First-principles data

[optB88-vdW//rev-vdW-DF2] surface reaction of adsorbed NH3 with adsorbed O, giving adsorbed NH2 and OH, on the mixed Sc/Si-terminated (010) face of ScSi with axes ordered c < a < b (remark: the same calculation in rev-vdW-DF2 missed its lab check; a lower minimum lies just before the saddle): E_a relative to separately adsorbed reactants = 0.39 eV
[PBEsol on r2SCAN geometries] niobium nitride Nb2N in No. 162, Ir dissolved, element-rich limits at μ_i = μ_i(pure element) or where a vacancy formation energy reaches zero, other compounds neglected (remark: not checked against measurements; a lower, disordered structure isn't counted; this route is in doubt): equilibrium interstitial diffusion activation energy Q in the Nb-rich limit, measured from its lowest-energy site = 4.01 eV, equilibrium interstitial diffusion activation energy Q in the N-rich limit, measured from its lowest-energy site = 5.61 eV
[r2SCAN] a-InGaZnO (In:Ga:Zn = 1:2:1), O atom (bonded to 2 Ga and 1 Zn; 2.48 Å from the defect) at interstitial H (charge -1; as a hydroxyl; nearest metals Ga at 2.3 Å, Ga at 2.4 Å, In at 2.5 Å, Ga at 2.6 Å and In at 2.9 Å) (remark: such values missed their lab check; a learned potential made the glass; metals trap two of the electrons, and in HSE06 such forms are almost never as stable as charge +1; includes a lasting rearrangement of the glass): oxygen-17 quadrupolar coupling C_Q = 5.86 MHz, quadrupolar asymmetry parameter η_Q = 0.27
[r2SCAN+rVV10] α-cristobalite SiO2(101) slab with 4.9 single Si–OH groups per square nanometer of surface, reaction O-SiMe(NMe2)2* + NH3 → O-SiMe(NH2)(NMe2)* + HNMe2 (co-reactant's ligand exchange; following O-H* + SiMe(NMe2)3 → O-SiMe(NMe2)2* + HNMe2; the grafted Si is bonded to one O of the surface), A_cell = 1.63 nm² (remark: charges from the smooth valence density): Bader charge on the reacting O atom in the transition state = -1.54 e, Bader charge on the reacting Si atom in the transition state = 2.98 e
[r2SCAN] magnesium oxide MgO, B on the Mg site (B_Mg), spin state with total moment 0 μB for defect charge +1 and 1 μB for defect charge 0 (remark: from an extrapolated curve; such values missed their lab check): structural relaxation energy of the q = 0 state from the atomic positions of the q = +1 state = 1.79 eV, HR factor, q = 0, starting at the q = +1 geometry = 23
[HSE06 ΔSCF on r2SCAN+rVV10 geometries] hydroxylated monoclinic ZrO2(-111), with 4.5 bridging OH per nm², surface O atom (bonded to 2 H and Zr; donating an H bond to Se; 1.0 Å above the adsorbate-free surface's top heavy atom) beside reacted H2Se (split into HSe (on Zr) and H (on O)), coverage 0.75 per nm² (remark: its lab check passed, but had no case like this; other products may be lower): O 1s core-level binding energy (CLBE, from the surface's pre-adsorption vacuum level, aligned to one measured peak) = 538.09 eV, O 1s core-level shift with respect to the substrate line = 3.46 eV
[harmonic transition-state theory on rev-vdW-DF2] surface reaction Mo(acetylacetonate)* + H* → Mo* + acetylacetone* on Mo(111), Hacac: acetylacetone (enol), acac: acetylacetonate (remark: this method missed its lab check on barriers; the saddle is only one stage's, and another may be higher; DFT didn't follow the whole path): log10 of the forward rate constant in s⁻¹ at 200 °C, per site at unit coverages = -9.1, log10 of the forward rate constant in s⁻¹ at 300 °C, per site at unit coverages = -5.1, log10 of the forward rate constant in s⁻¹ at 400 °C, per site at unit coverages = -2.3, log10 of the reverse reaction rate per site in s⁻¹ at unit coverages and 300 °C = 4.8
[r2SCAN] Si(111) fully capped with H on top Si sites, 5.2 nm⁻² of which have been exchanged for Cl, one impact of a neutral 50 eV Ar atom, impinging normally, impact parameters 1.16 Å (Cl, 2.0 Å above the top) and 1.16 Å (Si, 0.1 Å below the top), slab 0 K (remark: not checked against measurements; a longer run might end differently; the slab is thin for this impact; one trajectory, not a mean): energy of the relaxed post-impact slab and all outgoing species at rest, relative to the initial slab plus the isolated projectile = 12.40 eV
[r2SCAN+rVV10] hydroxylated hexagonal La2O3(0001) (10.0 OH nm⁻²), reaction O-H* + TaCl5 → O-TaCl4* + HCl (first ligand exchange), in-plane supercell area 1.20 nm² (remark: this method missed its lab check on barriers; a higher saddle may lie on the way; the saddle covers only a later part of the step; the saddle covers only part of the step; the saddle may be that of another motion): activation energy of the reverse reaction starting from the adsorbed products = 0.04 eV
[TASK] interstitial O atom close to the interface between SiO2 and 4H-SiC(11-20), 1.4 Å into the 4H-SiC from interface 1, bonded to 2 Si at charge +2, bonded to 3 Si at charge -2 (remark: one site in one model; includes a wider rearrangement of the stack; the defect moves or rebonds away from this site; the same calculation in HSE06 missed its lab check): effective electron correlation energy, U_eff, of the defect in charge state -1 = -0.43 eV
[PBEsol on HSE06 geometries] aluminum nitride AlN, Hf on the Al site adjacent to S on the N site (Hf_Al–S_N), charge 0, spin 1, about C3v symmetry, nucleus: N with 3 Al at 1.84 to 1.86 Å and 1 Hf at 2.10 Å, 2.1 Å from the atom with the most spin, mean of 3 alike: isotropic ¹⁴N hfcc = -1.21 MHz, ¹⁴N anisotropic hyperfine constant b (A∥ = a + 2b) = 1.09 MHz, C_Q(¹⁴N) = -0.88 MHz, spin density integrated over the atom's Voronoi cell = 0.068 electrons
[ωB97X-D3(BJ)] ReF6 + N2H4 → Re(NH2NH)F5 + HF (gas-phase protonolysis): r(Re–F) of the reacting bond in the first reactant = 1.82 Å, Mayer bond order of the reacting Re-F bond in the first reactant = 1.07, Hirshfeld partial charge on the Re atom of the first reactant = 0.92 e, d(H–N) of the reacting bond in the second reactant = 1.02 Å, Mayer bond order of the reacting H-N bond in the second reactant = 0.99
[r2SCAN] β-Si3N4 in No. 176, Ta on the Si site (Ta_Si), charge -1, atom: N with 2 Si at 1.68 to 1.70 Å and 1 Ta at 1.99 Å, 2.0 Å from the defect (remark: the ground state's spin is unsure): ground-state q_Bader(N) = -2.10 e, Bader charge difference Δq of N (defective minus pristine crystal) = 0.21 e
[r2SCAN] a-InGaZnO (In:Ga:Zn = 1:1:2), O atom (bonded to 1 In, 1 Ga and 1 Zn; 3.04 Å from the defect) at interstitial H (charge -1; as H on metal; nearest metals Zn at 1.7 Å, In at 2.0 Å, In at 2.8 Å, Zn at 3.1 Å and Ga at 3.4 Å) (remark: not checked against measurements; a learned potential made the glass; usually not the lowest form at this charge; without the cell's charged background, about 0.2 eV higher per unit of positive charge; with the core hole its sign may differ): initial-state O 1s core-level shift (CLS) from the mean O binding energy in the defect-free film = -0.50 eV, O 1s BE shift (initial state only, same atom, defective minus pristine) = -0.17 eV
[ωB97M-V/SMD//B3LYP-D4] the second transition state in the aqueous cleavage of the Sn-N bond of Sn(OH)3-NHSn(OH)3 (a cluster model of the oxidised surface of a nitride of Sn) by HF, 3 further explicit waters, etchant at 1 mol/L, a path on which the metal first binds the new group; at this point: Sn-N breaks and H transfer: Wiberg bond order between the central Sn and the leaving N = 0.06, IAO net charge q(Sn) of the central atom = 1.99 e, charge of the departing N atom in the intrinsic atomic orbital basis = -0.99 e
[transition-state theory on r2SCAN+rVV10 with PBEsol's prefactor] Pd monomer on Hf(0001) (remark: this method missed its lab check on barriers; the slab's magnetism may be an artefact): jump rate per path along the easiest diffusion direction at 25 °C = 4.1e+07 s⁻¹, jump rate per path along the easiest diffusion direction at 100 °C = 3.7e+08 s⁻¹, jump rate per path along the easiest diffusion direction at 250 °C = 4.5e+09 s⁻¹, jump rate per path along the easiest diffusion direction at 400 °C = 1.8e+10 s⁻¹
[HSE06] 4H-SiC, B on the Si site adjacent to Mg on the Si site (B_Si–Mg_Si), ground-state configuration in each charge state (remark: the spin is unsure; not checked against measurements): thermodynamic transition level ε(-1/-2) relative to the valence band maximum at a hydrostatic volumetric strain of -1.5% = 1.137 eV, thermodynamic transition level ε(-1/-2) relative to the valence band maximum at a hydrostatic volumetric strain of +1.5% = 1.117 eV, ε(-1/-2) − E_VBM at -2% biaxial (001) strain = 1.140 eV, ε(-1/-2) − E_VBM at +2% biaxial (001) strain = 0.981 eV, CTL (-1/-2) from the valence band edge at -1% strain, [100] uniaxial loading, most favourable orientation = 1.089 eV, CTL (-1/-2) from the valence band edge at +1% strain, [100] uniaxial loading, most favourable orientation = 1.077 eV
[r2SCAN] ceria (CeO2) in Fm-3m, interstitial Au (remark: the spin is unsure; a lower state may be missing): no. of unpaired e⁻ (charge +5) = 0.0, no. of unpaired e⁻ (charge +4) = 1, no. of unpaired e⁻ (charge +3) = 0.0, no. of unpaired e⁻ (charge +1) = 0.0, no. of unpaired e⁻ (charge 0) = 1, Au local moment for q = +4 (PAW sphere) = 0.23 μB
[r2SCAN+rVV10//rev-vdW-DF2] N–O bond cleavage in adsorbed NO, leaving N* and O*, on Ni2Al3(10-11) with Al termination (remark: the same calculation in rev-vdW-DF2 missed its lab check): activation barrier relative to the adsorbed reactant = 0.10 eV
[DD-PBE0 on HSE06 geometries] gallium arsenide GaAs, O on the As site adjacent to Te on the As site (O_As–Te_As), charge +1, spin 1/2, about C1 symmetry, nucleus: As with 4 Ga at 2.44 to 2.46 Å, 2.46 Å from the atom with the most spin (remark: this charge is never the stable one): eQV_zz/h at the ⁷⁵As nucleus = 20.6 MHz, spin density integrated over the atom's Voronoi cell = 0.048 electrons
[ωB97M-V//r2SCAN+rVV10] (111) surface of β-PbF2, reaction Pb(OCH3)* + F* + Si(CH3)3(OCH3)(g) → Pb(OCH3)2* + SiF(CH3)3(g) at a top Pb atom (originally bonded to 7 F), 1.35 nm² slab cell (remark: not checked against measurements; may include a rearrangement of the surface): ligand uptake energy (negative = exothermic) = 0.14 eV
[HSE06 on r2SCAN geometries] aluminum phosphide AlP in No. 216, substitutional Si on the P site at the Al-core 30° Shockley partial, Burgers vector 1/6⟨112⟩, line along ⟨110⟩, glide plane (111), core structure: glide set, with its core atoms paired along the line, one defect per 15.5 Å of line (remark: not checked against measurements; includes the potential of a charged line, which depends on the cell): ε(+1/-1) − E_VBM,bulk at the core = 1.64 eV
[LAK on r2SCAN geometries] a-InZnO (In:Zn = 2:1), O atom (bonded to 3 In and 1 Zn; 2.89 Å from the defect) at an O vacancy holding one H (charge -1; as H on metal; the missing O was bonded to 3 In; nearest metals In at 1.7 Å, In at 2.3 Å, In at 2.5 Å, In at 3.0 Å and In at 3.0 Å) (remark: such values missed their lab check; a learned potential made the glass; the structure isn't a minimum in HSE06; it may ionize in a larger cell; metals trap two of the electrons, and in HSE06 such forms are almost never as stable as charge +1): oxygen-17 quadrupolar coupling C_Q = -2.96 MHz
[TASK on r2SCAN geometries] rutile GeO2 (P42/mnm) with Sn on 6.25% of the Ge sites (2.2×10²¹ cm⁻³), periodic array of neutral dopants, at the undoped r2SCAN lattice, no spin-orbit coupling (remark: not checked against measurements): dopant-induced VB edge shift (host-core reference) = -0.032 eV, remaining spectral weight at the top of the valence band = 99 %, VBM weight on Sn = 0.0 %, ΔE_CBM (doped minus undoped, host cores aligned) = 0.115 eV, fraction of spectral weight preserved at the conduction band edge = 99 %, atom-projected weight of Sn at the conduction band edge E_C = 2.9 %
[r2SCAN] monoclinic HfO2, Si on the Hf site adjacent to Si on the Hf site (Si_Hf–Si_Hf), charge -2, atom: Si with 3 O at 1.76 to 1.81 Å, part of the defect: ground-state q_Bader(Si) = 1.81 e
[RPBE] vacant Mo site on the Mo–Si-terminated (110) surface of the C11b phase of MoSi2, ideal bulk termination (remark: the same calculation in r2SCAN missed its lab check on pure metals' adatoms; a lower path may exist; uses lower magnetic states in which it wasn't relaxed; this ideal face wouldn't be stable in equilibrium): migration energy barrier in the [-110] direction = 2.00 eV, hopping barrier across [-110] = 2.21 eV
[HSE06+D3(BJ)] H_i near the a-HfO2/1L-WSe2 interface, at a depth of 0.4 Å inside the single-layer WSe2 measured from interface 2, with 1 O bond(s) in the +1 charge state and 2 Hf bond(s) in the -1 charge state (remark: one site in one model; a metastable level; its depth differs with its charge; this method missed its lab check; includes rebonding): vertical charge transition level (0 → -1, at the charge-0 geometry) above the valence band edge of monolayer WSe2 = 1.51 eV, energy gained by relaxing the defect in charge state -1 from the geometry of charge state 0 = 1.42 eV, ΔQ between the relaxed geometries of charge states 0 and -1 = 13.6 amu^½ Å
[PBE0-D3(BJ)//ωB97X-D3(BJ)] gaseous P(NH2)(NHtBu)2, name: aminobis(tert-butylamino)phosphine (remark: not checked against measurements): vertical ionization potential = 7.63 eV, AIE = 6.59 eV
[r2SCAN] intermetallic NiAl in No. 221, Cl-O complex (substitutional Cl and off-center substitutional O on two Ni sites), CsCl-type structure, 108-site supercell, pair separation 2.65 Å, lattice-site separation 2.86 Å, 2 shared host neighbors, O coordinated by 4 Al and 1 Ni: d_min(O-Al) = 1.97 Å, offset Δr(O) from the lattice site = 1.22 Å
[PBEsol on HSE06 geometries] α-Al2O3, Ta interstitial defect (Ta_i), charge 0, spin 1/2, about C1 symmetry, nucleus: O with 4 Al at 1.85 to 2.09 Å, 3.16 Å from the atom with the most spin: ¹⁷O isotropic hyperfine coupling constant = -25.1 MHz, electron–nuclear dipolar coupling constant T for ¹⁷O (A∥ = A_iso + 2T) = -2.34 MHz, ¹⁷O nuclear quadrupole coupling e²Qq/h = 2.49 MHz, spin density integrated over the atom's Voronoi cell = 0.031 electrons
[optB86b-vdW on r2SCAN geometries] OsAl in Pm-3m, Be on Os's site (remark: not checked against measurements): heat of solution of beryllium (references: bulk Be and bulk Os) = 0.75 eV
[HSE06 on r2SCAN geometries] a-InGaZnO (In:Ga:Zn = 1:1:4), In atom (bonded to 4 O; 4.00 Å from the defect) at interstitial H (charge -1; as H on metal; nearest metals Zn at 1.6 Å, Zn at 1.7 Å, Ga at 3.0 Å, Ga at 3.1 Å and Zn at 3.6 Å) (remark: such values missed their lab check, which had only other elements; a learned potential made the glass; usually not the lowest form at this charge): ¹¹⁵In NMR quadrupolar coupling parameter C_Q = 263 MHz